Computed values

first transition state in the aqueous cleavage of the Sn-O bond of Sn(OH)3-OSn(OH)3 (a cluster model of SnO2) by acetic acid, 3 further explicit waters, etchant at 1 mol/L, a path on which the metal first binds the new group; at this point: Sn-O forms / B3LYP-D4/C-PCM / Sn-O distance (bond to the leaving group): 2.141 Å / magnitude of the imaginary frequency: 34 cm-1 / Sn-O distance (forming bond): 2.933 Å / angle between the forming bond and the bond to the leaving group: 100 degrees
transition state in the aqueous cleavage of the Sn-O bond of Sn(OH)3-OSn(OH)3 (a cluster model of SnO2) by water, 4 further explicit waters, in pure water, hydrolysis; at this point: Sn-O breaks / B3LYP-D4/C-PCM / Sn-O distance (bond to the leaving group): 3.116 Å / magnitude of the imaginary frequency: 86 cm-1
second transition state in the aqueous cleavage of the Sn-O bond of Sn(OH)3-OSi(OH)3 (a cluster model of a silicate of Sn) by F⁻, 3 further explicit waters, etchant at 1 mol/L, a path on which the metal first binds the new group; at this point: 2 H transfers / B3LYP-D4/C-PCM / Sn-O distance (bond to the leaving group): 2.216 Å / magnitude of the imaginary frequency: 676 cm-1
third transition state in the aqueous cleavage of the Sn-O bond of Sn(OH)2F-OSn(OH)3 (a cluster model of SnO2) by HF with H3O⁺, 3 further explicit waters, etchant at 1 mol/L, its parts already together, a path on which the metal first binds the new group; at this point: Sn-O breaks / B3LYP-D4/C-PCM / Sn-O distance (bond to the leaving group): 2.914 Å / magnitude of the imaginary frequency: 107 cm-1
the first intermediate in the aqueous cleavage of the Sn-O bond of Sn(OH)3-OSn(OH)3 (a cluster model of SnO2) by oxalic acid, 3 further explicit waters, etchant at 1 mol/L, a path on which the metal first binds the new group; at this point: with the bond whole and a new group other than water on the metal / B3LYP-D4/C-PCM / Sn-O distance (bond to the leaving group): 2.016 Å
transition state in the aqueous cleavage of the Sn-O bond of Sn(OH)3-OZn(OH)(H2O)2 (a cluster model of an oxide of In, Ga, Zn or Sn, such as IGZO or ITO) by OH⁻, 3 further explicit waters, etchant at 1 mol/L, hydrolysis; at this point: Sn-O breaks / B3LYP-D4/C-PCM / Sn-O distance (bond to the leaving group): 3.140 Å / magnitude of the imaginary frequency: 93 cm-1
third transition state in the aqueous cleavage of the Sn-O bond of Sn(OH)3-OGa(OH)2(H2O) (a cluster model of an oxide of In, Ga, Zn or Sn, such as IGZO or ITO) by oxalic acid, 3 further explicit waters, etchant at 1 mol/L, a path on which the metal first binds the new group; at this point: Sn-O breaks / B3LYP-D4/C-PCM / Sn-O distance (bond to the leaving group): 3.615 Å / magnitude of the imaginary frequency: 69 cm-1
the intermediate in the aqueous cleavage of the Sn-O bond of Sn(OH)3-OSn(OH)3 (a cluster model of SnO2) by HBr, 3 further explicit waters, etchant at 1 mol/L, its parts already together, a path on which the metal first binds the new group; at this point: with the bond whole and a new group other than water on the metal / B3LYP-D4/C-PCM / Sn-O distance (bond to the leaving group): 2.125 Å / Sn-Br distance (new bond): 2.599 Å / angle between the new bond and the bond to the leaving group: 90 degrees
gaseous Sn(dmae)2, dmae: 2-dimethylaminoethoxo / PBE0-D3(BJ) / Sn-O distance (centre to ligand): 2.059 Å / Sn-N distance (centre to ligand): 2.500 Å / intrinsic atomic orbital charge on the central Sn: 0.79 e / Bader charge on the central Sn: 1.29 e
intermediate in the aqueous cleavage of the Sn-O bond of Sn(OH)3-OSn(OH)2CH3 (a cluster model of a tin-oxo resist) by F⁻, 3 further explicit waters, etchant at 1 mol/L, a path on which the metal first binds the new group; at this point: with the bond whole and a new group other than water on the metal / B3LYP-D4/C-PCM / Sn-O distance (bond to the leaving group): 2.122 Å / Sn-F distance (new bond): 2.036 Å / angle between the new bond and the bond to the leaving group: 168 degrees
fourth transition state in the aqueous cleavage of the Sn-O bond of Sn(CH3)(OH)2-OSn(OH)2CH3 (a cluster model of a tin-oxo resist) by oxalic acid, 3 further explicit waters, etchant at 1 mol/L, a path on which the metal first binds the new group; at this point: Sn-O breaks / B3LYP-D4/C-PCM / Sn-O distance (bond to the leaving group): 3.145 Å / magnitude of the imaginary frequency: 72 cm-1
third intermediate in the aqueous cleavage of the Sn-O bond of Sn(CH3)(OH)2-OSn(OH)2CH3 (a cluster model of a tin-oxo resist) by HF2⁻, 3 further explicit waters, etchant at 1 mol/L, a path on which the metal first binds the new group; at this point: with the bond whole and a new group other than water on the metal / B3LYP-D4/C-PCM / Sn-O distance (bond to the leaving group): 2.035 Å
transition state 1 in the aqueous-phase Sn–O scission of the SnO2 model cluster Sn(OH)3-OSn(OH)3 by HF, no further explicit waters, etchant at 1 mol/L, a path on which the metal first binds the new group; at this point: Sn-F forms and H transfer / B3LYP-D4/C-PCM / Sn-O distance (bond to the leaving group): 1.977 Å / magnitude of the imaginary frequency: 45 cm-1 / Sn-F distance (forming bond): 2.741 Å / angle between the forming bond and the bond to the leaving group: 85 degrees
third transition state in the aqueous cleavage of the Sn-O bond of Sn(OH)3-OSi(OH)3 (a cluster model of a silicate of Sn) by H2O2 (keeping its O-O bond), 3 further explicit waters, etchant at 1 mol/L, a path on which the metal first binds the new group; at this point: Sn-O breaks / B3LYP-D4/C-PCM / Sn-O distance (bond to the leaving group): 3.070 Å / magnitude of the imaginary frequency: 51 cm-1
the second transition state in the aqueous cleavage of the Sn-O bond of Sn(OH)2F-OSn(OH)3 (a cluster model of SnO2) by HF with H3O⁺, 3 further explicit waters, etchant at 1 mol/L, its parts already together, a path on which the metal first binds the new group; at this point: 2 H transfers / B3LYP-D4/C-PCM / Sn-O distance (bond to the leaving group): 2.329 Å / magnitude of the imaginary frequency: 427 cm-1
second intermediate along the pathway by which H3PO4 breaks the Sn–O bond of Sn(OH)3-OSn(OH)3 (a cluster representing SnO2) in water, 3 further explicit waters, etchant at 1 mol/L, a path on which the metal first binds the new group; at this point: with the bond whole and a new group other than water on the metal / B3LYP-D4/C-PCM / Sn-O distance (bond to the leaving group): 2.110 Å
the second intermediate in the aqueous cleavage of the Sn-O bond of Sn(OH)3-OSn(OH)3 (a cluster model of SnO2) by F⁻, 6 further explicit waters, etchant at 1 mol/L, a path on which the metal first binds the new group; at this point: with the bond whole and a new group other than water on the metal / B3LYP-D4/C-PCM / Sn-O distance (bond to the leaving group): 2.363 Å / Sn-F distance (new bond): 2.023 Å / angle between the new bond and the bond to the leaving group: 179 degrees
transition state in the aqueous cleavage of the Sn-O bond of Sn(OH)2F-OSn(OH)3 (a cluster model of SnO2) by OH⁻, 3 further explicit waters, etchant at 1 mol/L, hydrolysis; at this point: Sn-O breaks / B3LYP-D4/C-PCM / Sn-O distance (bond to the leaving group): 2.997 Å / magnitude of the imaginary frequency: 86 cm-1
gaseous SnO⁻, doublet, anion of: tin monoxide / ωB97X-D3(BJ) / Sn-O distance: 1.868 Å